{"formula": "single Pd atom on suspended pristine single-layer 1H-WSe2, 6% biaxial tension applied", "case": "at its adsorption site", "xc": "r2SCAN+rVV10", "Bader charge of Pd [e]": 0.04, "Hirshfeld moment of Pd [μB]": 0.00, "net spin moment [μB]": 0, "shortest Pd-Se distance [Å]": 2.46, "shortest Pd-W distance [Å]": 2.74}